DFT results

Calculations on an O atom (bonded to 2 In and 2 Ga; 2.45 Å from the defect) at interstitial H (charge -1; as H on metal; nearest metals In at 1.8 Å, In at 1.8 Å, Ga at 2.7 Å, Ga at 3.1 Å and In at 3.2 Å) in amorphous form of InGaZnO4 with DFT (r2SCAN) (remark: not checked against measurements; a learned potential made the glass; usually not the lowest form at this charge; without the cell's charged background, about 0.2 eV higher per unit of positive charge; with the core hole its sign may differ) yield an initial-state oxygen 1s core-electron binding energy minus its mean value in the film without defects of -0.07 eV and an initial-state O 1s core-level binding energy shift relative to the same atom in the defect-free structure of -0.26 eV.